Calculations on an O atom (bonded to 2 Ga and 1 Zn at 1.85 to 1.92 Å) in underdense amorphous InGaZnO4 of density 5.24 g/cm³ (defect-free, quenched sample 7) with HSE06 on r2SCAN geometries (remark: such values missed their lab check; a learned potential made the glass) yield a nuclear quadrupole coupling constant C_Q of ¹⁷O of 4.91 MHz.